Simulation summary

r2SCAN+rVV10 gives cubic LiCl(100) grown on λ-NdBO₃(101) an interface separation energy of 0.590 J/m2, a shortest interatomic distance across the interface of 1.89 Å and an interfacial dipole of 0.699 eV. r2SCAN+rVV10 predicts that trigonal La₂O₂Se(011̄1) grown on cubic SrTiO₃(100) has an interface separation energy of 1.37 J/m2, a shortest interatomic distance across the interface of 1.97 Å and an interfacial dipole of -0.575 eV. r2SCAN+rVV10 with HSE06 band edges gives cubic NaCl(100) contacted by tetragonal FePt(001) (remark: this method failed a lab check: a barrier's change between two metals on one substrate) an electron injection barrier of 3.00 eV and a hole injection barrier of 3.68 eV. r2SCAN+rVV10 with HSE06 band edges predicts that the cubic NaF(100)/orthorhombic AgCu₂PS₄(110) interface has a valence band offset of NaF with respect to AgCu₂PS₄ of -3.09 eV and a conduction band offset of NaF with respect to AgCu₂PS₄ of 3.25 eV.